DFT results

compound, symmetry, functional, remark, result
tetragonal double perovskite barium holmium tantalate, -, HSE, 4f levels left out, computed E_gap 5.06 eV
ZrAgSn, "P6₃mc, No. 186", r²SCAN, -, "CIE 1976 lightness 75; CIELAB a* -1; b* 0.00; CIE 1976 a,b chroma 1"
SrTeSe3, Pnma, r²SCAN+rVV10, -, elastic tensor component C11 66.3 GPa; elastic tensor component C12 41.4 GPa; elastic tensor component C13 39.6 GPa; elastic tensor component C22 82.8 GPa; elastic tensor component C23 28.2 GPa; elastic tensor component C33 86.3 GPa
Cs₄Pa₃PuS₁₂, "Im-3m, No. 229", r²SCAN+rVV10, -, average electron effective mass 4.40 m0
Cs₂U₃O₈(TeO₃)₂, "P-1, No. 2", r²SCAN, -, shear elastic modulus 15.9 GPa; modulus of elasticity 39.2 GPa; Poisson ratio 0.23; D_calc 5.84 g/cc; hydrostatic bulk modulus 17.4 GPa; universal anisotropy 5.2
CoPt₃, "C2/m, No. 12", r²SCAN, -, mean Bader effective charge QB of Co 0.67 e; mean Bader effective charge QB of Pt -0.22 e
Rh₅Pt₇, "C2/m, No. 12", r²SCAN, -, elastic tensor component C11 338 GPa; elastic tensor component C12 190 GPa; elastic tensor component C13 195 GPa; elastic tensor component C22 338 GPa; elastic tensor component C23 197 GPa; elastic tensor component C33 343 GPa
ScIrH₃, "Cmcm, No. 63", r²SCAN, -, Sc-3d N(EF) per eV per Sc atom 0.26; Ir-5d N(EF) per eV per Ir atom 0.16; H-1s N(EF) per eV per H atom 0.016
ZnIn2TeS3, P1, r²SCAN+rVV10, -, elastic tensor component C45 -2.1 GPa; elastic tensor component C46 2.0 GPa; elastic tensor component C56 1.8 GPa
CuZn(SO₄)₂, "C2/m, No. 12", r²SCAN, -, magnetization M 0.00 μB per atom
Ce2AtBr5, Pm, r²SCAN+U, -, dNN(Ce–Br) 2.99 angstrom; dNN(Ce–At) 3.31 angstrom
LaAuBi2, P4/nmm, r²SCAN+rVV10, -, (ρλ)_max (worst transport axis) 38.5 ×10⁻¹⁶ Ω m²
BaAgGa₂Ge, "Imm2, No. 44", r²SCAN, -, electron occupation of the 5p subshell per barium atom 5.9; centroid of the occupied Ba 5p PDOS (EF = 0) -13.54 eV; electron occupation of the 4d subshell per silver atom 9.8; centroid of the occupied Ag 4d PDOS (EF = 0) -5.04 eV; electron occupation of the 4s subshell per gallium atom 1.2; centroid of the occupied Ga 4s PDOS (EF = 0) -6.35 eV
BaNiRhAs₂, "I-4m2, No. 119", r²SCAN, -, σ_abs/V for a small spherical nanoparticle in water at λ = 400–700 nm 21 μm²/μm³; σ_abs/V for a small spherical nanoparticle in water at λ = 700–1350 nm 12 μm²/μm³
SnGe, F-43m, r²SCAN, -, mean Bader effective charge QB of Sn 0.37 e; mean Bader effective charge QB of Ge -0.37 e
LaMg₈Sb₆, "R-3, No. 148", r²SCAN+rVV10, -, reflectivity at 450 nm 48 %; reflectivity at 550 nm 40 %; reflectivity at 633 nm 35 %; reflectivity at 650 nm 34 %